* rutile titania, Tc_Ti center, charge 0, spin 3/2, about D2h symmetry, nucleus: Ti with 6 O at 1.93 to 2.00 Å, 3.57 Å from the atom with the most spin, mean of 4 alike: PBEsol on HSE06 geometries (remark: not checked against measurements) ⁴⁷Ti QCC -16.5 MHz